According to hybrid DFT (HSE06), the (100) surface of LuAgTe2 (P-421m) (13.7 Å film) has a surface energy of 0.40 J/m2. At the SCAN+rVV10 level, the ordered InP₀.₇₅Sb₀.₂₅ (112̄0) surface (R3m) (4.3 Å thick) (remark: doubtful: it includes the strain energy of another functional's geometry) shows a surface energy of 0.54 J/m2.